Calculated properties

HfCuGaAl in Pmmm by GGA-PBEsol → V/N 15 Å³/atom
Sn₃Ge₂C in I-4m2 by OFR2 → electronic density of states near the Fermi level (within about 0.2 eV) 0.135 states/eV per atom
InSiO₃ in P-31m by PBEsol+D3(BJ) → V/N 13 Å³/atom
TiAuAl in P-6m2 by r²SCAN → electronic density of states near the Fermi level (within about 0.2 eV) 0.706 states/eV per atom, average electron speed at the Fermi level 3.342 10⁵ m/s, unscreened plasma energy averaged over polarisation directions 3.865 eV, ab-plane unscreened plasma frequency 3.025 eV, free-carrier plasma energy in the c direction 5.149 eV, mean ρ0 × λ over crystal directions 13.31 10⁻¹⁶ Ω m²
HfRhNiCu in Pmmm, +1.6% (001) biaxial strain by r²SCAN → first-shell Cu bond distance (max.) 2.770 Å, out-of-plane strain ε⊥ for the (001) orientation -1.682 %
RbScPH in P6₃mc by LDA (remark: doubtful: it includes the strain energy of another functional's geometry) → ΔHf -0.7 eV/atom
ordered Sn₀.₁₂₅Ge₀.₁₂₅Si₀.₇₅ in P-42m, +2.4% (001) biaxial strain by GGA-PBEsol → strain-induced change in total energy 10.60 meV/atom, avg. in-plane stress (+ = tension) 3.168 GPa
ordered Ge₀.₇₅Si₀.₂₅O₂ in Immm, with the lattice vectors of Sn₃SiO₈ by r²SCAN → computed energy band gap 0.5 eV